In0.875Ga0.125As/In0.0625Ga0.9375Sb on GaSb(110) by HSE06 + SOC -> conduction band discontinuity ΔEc (positive if higher in In0.0625Ga0.9375Sb) 0.922 eV, valence band discontinuity ΔEv (positive if higher in In0.875Ga0.125As) -0.589 eV, computed Eg(In0.875Ga0.125As) 0.177 eV, computed Eg(In0.0625Ga0.9375Sb) 0.510 eV
Al(111)/TbHg(110) stack by r2SCAN+rVV10 -> ideal work of separation 1.97 J m-2, shortest film–substrate distance 2.73 Å, contact potential difference (CPD) 0.344 eV
δ-NbN(100)/hexagonal MoS2(0001) by r2SCAN+rVV10 with HSE06 band edges (remark: this method failed a lab check: a barrier's change between two metals on one substrate) -> n-type SBH 0.345 eV, p-type SBH 1.10 eV
BaZnOS(011)/GaAs(111)A stack, coincidence cell 3 by r2SCAN+rVV10 -> ideal work of separation 0.851 J m-2, shortest film–substrate distance 1.98 Å, interfacial dipole -1.22 eV
Cu(110)/TiO2(110) (P4_2/mnm), coincidence cell 2 by r2SCAN+rVV10 with HSE06 band edges (remark: this method failed a lab check: a barrier's change between two metals on one substrate) -> n-type SBH 0.437 eV, p-type SBH 2.94 eV
TaB(001)/SeO2(100) stack by r2SCAN+rVV10 -> shortest film–substrate distance 2.01 Å, interfacial dipole -2.59 eV
Ag(100)/CuScO2(11-20) stack, coincidence cell 2 by r2SCAN+rVV10 (remark: this method failed a lab check: work of separation) -> ideal work of separation 1.03 J m-2
ferroelectric orthorhombic ZrO2(100)/Ca2V2O7(101) stack by r2SCAN+rVV10 -> ideal work of separation 0.911 J m-2, shortest film–substrate distance 2.11 Å, interfacial dipole 0.906 eV
BaCdS2 in Pnma, #62 by r2SCAN+rVV10 -> computed bandgap 2.11 eV
Ge/In0.0625Al0.6875Ga0.25As0.0625P0.75Sb0.1875 on GaAs(110) by HSE06 + SOC -> valence band discontinuity ΔEv (positive if higher in Ge) 0.935 eV, computed Eg(Ge) 0.711 eV, computed Eg(In0.0625Al0.6875Ga0.25As0.0625P0.75Sb0.1875) 1.64 eV
ZrSe2(0001)/CaMg2Bi2(0001) stack by r2SCAN+rVV10 -> ideal work of separation 0.622 J m-2, shortest film–substrate distance 2.65 Å, interfacial dipole 1.60 eV
TlBiTe2(0001)/WSe2(0001) heterojunction by r2SCAN+rVV10 with HSE06 band edges -> valence band discontinuity ΔEv (positive if higher in TlBiTe2) 0.862 eV, conduction band discontinuity ΔEc (positive if higher in TlBiTe2) -0.358 eV
P63/mmc Ti(0001) on P63/mmc MgMoN2(0001) by r2SCAN+rVV10 with HSE06 band edges (remark: this method failed a lab check: a barrier's change between two metals on one substrate) -> n-type SBH 1.51 eV, p-type SBH -0.229 eV
a-GeO2/4H-SiC interface by r²SCAN (remark: a learned potential made the glass) -> insulator density 3.56 g/cm^3, optical permittivity of the dielectric 2.55
Nb3Au(100)/Na2S5(001) stack by r2SCAN+rVV10 -> shortest film–substrate distance 2.32 Å, interfacial dipole -0.792 eV
Hf3Te2(001)/AuSn(0001) stack by r2SCAN+rVV10 -> shortest film–substrate distance 2.77 Å
Nb(110)/Pd16S7(110) stack by r2SCAN+rVV10 -> ideal work of separation 4.24 J m-2, shortest film–substrate distance 2.50 Å, contact potential difference (CPD) 0.0123 eV
Hf2Ge(211)/VB2(10-12) stack by r2SCAN+rVV10 -> ideal work of separation 4.13 J m-2, shortest film–substrate distance 2.08 Å, contact potential difference (CPD) -0.874 eV
CuGaS2(110)/Rb2CaH4(001) stack by r2SCAN+rVV10 -> ideal work of separation 0.459 J m-2, shortest film–substrate distance 1.58 Å, interfacial dipole 1.55 eV
B2 MnNi in Pm-3m, #221 by r²SCAN -> highest magnetic moment on any atom 3.78 Bohr magnetons, Js 2.249 T, magnitude of the spin polarization at the Fermi level 39 %, energetic preference for ferromagnetism over the lowest-lying alternative ordering 139 meV per magnetic atom
Ti2GaGe3 in Amm2, (102) surface by r²SCAN -> γ_surf 1.41 J m-2
P63/mmc Mg(10-11) on I-43d Sc4C3(110) by r2SCAN+rVV10 -> shortest film–substrate distance 2.23 Å
CdSe/Zn0.125Cd0.5625Mg0.3125Se, pseudomorphic on Zn0.125Cd0.875Se(001) by HSE06 + SOC -> conduction band discontinuity ΔEc (positive if higher in Zn0.125Cd0.5625Mg0.3125Se) 0.398 eV, valence band discontinuity ΔEv (positive if higher in CdSe) 0.220 eV, computed Eg(CdSe) 1.37 eV, computed Eg(Zn0.125Cd0.5625Mg0.3125Se) 1.99 eV
Fm-3m KF(100) on Pm-3m LaAlO3(100) by r2SCAN+rVV10 -> ideal work of separation 1.81 J m-2, shortest film–substrate distance 1.90 Å, interfacial dipole -3.10 eV